DFT results

formula & space group & case & theory & distance between the slab's top and bottom atomic planes, not counting H [angstrom] & shortest distance between non-H atoms [angstrom] \\
\hline
tetragonal Ge & P4$_{3}$2$_{1}$2 & (001) surface, H-capped slab of thickness 5.3 Å & GGA-PBE & 3.998 & 2.442 \\
orthorhombic Ge1 Sn1 & Imm2 & (010) surface, H-capped slab of thickness 19.7 Å & GGA-PBE & 17.55 & 2.482 \\